DFT results

r2SCAN shifted to the HSE06 gap predicts that Na₂Mo₂O₇ (space group Cmce) has an onset of direct absorption at 1 per μm of 4.58 eV, a theoretical onset above band gap of 0.00 eV, an onset of direct absorption at 10 per μm of 4.63 eV, a direct absorption at 589 nm of 0.00 per μm and an efficiency of an ideal solar cell 0.5 μm thick by direct absorption of 0.0 %.